First-principles data

## β-Ga2O3 in C2/m, Fe on Ga's site next to Zr on Ga's site, charge +1, spin 5/2, on the Ga site with 6 O at a mean 2.00 Å and the Ga site with 6 O at a mean 2.00 Å, about C1 symmetry, nucleus: Ga with 4 O at 1.83 to 1.86 Å, 3.29 Å from the atom with the most spin
HSE06 results
C_Q(⁶⁹Ga): 13.6 MHz
quadrupolar asymmetry parameter η_Q: 0.65
∫(ρ↑ − ρ↓) dV over the atom's Voronoi cell: 0.006 electrons
N_s↑ − N_s↓ in the atom's PAW sphere: 0.002 electrons
p-orbital spin population in the atom's PAW sphere: 0.003 electrons
atomic d spin population ρ_d (PAW sphere): 0.003 electrons

## wurtzite GaN in P63mc, W on Ga's site, charge +1, spin 1, about C3v symmetry, nucleus: Ga with 4 N at 1.93 to 1.99 Å, 3.16 Å from the atom with the most spin, mean of 3 alike
DD-PBE0 on HSE06 geometries results
C_Q(⁶⁹Ga): 16.3 MHz
∫(ρ↑ − ρ↓) dV over the atom's Voronoi cell: 0.014 electrons